DFT results

Q: What does DFT (r2SCAN) give for monoclinic CoPd6Pt [C2/m]?
A: The ρ_calc is 12.7 g/cm³.

Task: estimate the DFT (r2SCAN) result for hexagonal Ti3MnNi2Ga3 [P-62m].
Answer: ρ_calc 7.05 g/cm³

Task: estimate the r2SCAN+rVV10 result for trigonal WMo2S6 [P3m1].
Answer: ρ_calc 5.62 g/cm³

Q: What does DFT (r2SCAN) give for Ba6Ni25S27 [Pm-3m]?
A: The ρ_calc is 5.21 g/cm³ and the bulk modulus B is 66.9 GPa.

Q: What does DFT (r2SCAN) give for orthorhombic Sn4As3S [Amm2]?
A: The ρ_calc is 6.31 g/cm³.

Q: What does DFT (r2SCAN) give for cubic InGa4Bi [F-43m]?
A: The ρ_calc is 7.60 g/cm³.

Task: estimate the DFT (r2SCAN) result for Sb2OSe2 [Cmc21].
Answer: ρ_calc 5.79 g/cm³

Q: What does r2SCAN+rVV10 give for monoclinic KCeSiS4 [P21/m]?
A: The ρ_calc is 3.19 g/cm³.
In experiments on KCeSiS4 (monoclinic, P21), the density is 3.176 g/cm³ (single crystal, from X-ray cell).

Q: What does DFT (r2SCAN) give for monoclinic Sc4TiO4Se4 [C2/m]?
A: The ρ_calc is 4.70 g/cm³.

Q: What does DFT (r2SCAN) give for La2Ni4InGa3 [P-4m2]?
A: The ρ_calc is 7.68 g/cm³.

Task: estimate the DFT (r2SCAN) result for orthorhombic PdIr2S4 [Pnma].
Answer: ρ_calc 8.49 g/cm³

Q: What does DFT (r2SCAN) give for cubic La12Co6Pt [Im-3]?
A: The ρ_calc is 7.28 g/cm³.

Task: estimate the r2SCAN+rVV10 result for monoclinic copper chromium selenophosphate (CuCrP2Se6) [C2].
Answer: ρ_calc 4.88 g/cm³

Q: What does DFT (r2SCAN) give for hexagonal BaTaS3 [P63/mmc]?
A: The ρ_calc is 5.82 g/cm³.
When it is measured, the density is 5.8 g/cm³ (hexagonal, BaVS3 type).

Q: What does DFT (r2SCAN) give for tetragonal Y2MgIr4Sn3 [P-4m2]?
A: The ρ_calc is 10.7 g/cm³.

Task: estimate the r2SCAN+rVV10 result for tetragonal Sr2Ag4SnSb3 [P-4m2].
Answer: ρ_calc 7.10 g/cm³

Q: What does DFT (r2SCAN) give for orthorhombic SrAg2Ta2O7 [Immm]?
A: The ρ_calc is 7.75 g/cm³.

Q: What does DFT (r2SCAN) give for monoclinic Nb2S3 [P21/m]?
A: The ρ_calc is 5.14 g/cm³.
When Nb2S3 (phase not stated) is measured, the density is 6 g/cm³ (x-ray).

Task: estimate the DFT (r2SCAN) result for BaIn2Sn9 [R-3m].
Answer: ρ_calc 6.48 g/cm³

Task: estimate the r2SCAN+U+rVV10 result for orthorhombic CrOF [Cmcm] (remark: elastically unstable).
Answer: ρ_calc 3.83 g/cm³

Task: estimate the DFT (r2SCAN) result for tetragonal LaPdAs2 [P4/nmm].
Answer: ρ_calc 7.48 g/cm³

Task: estimate the DFT (r2SCAN) result for tetragonal Ba2Rh3AuSn4 [P-4m2].
Answer: ρ_calc 8.66 g/cm³

Q: What does DFT (r2SCAN) give for LaCo4B [P6/mmm]?
A: The ρ_calc is 8.20 g/cm³.

Q: What does DFT (r2SCAN) give for Ca10V6O25 [P-3]?
A: The ρ_calc is 3.26 g/cm³.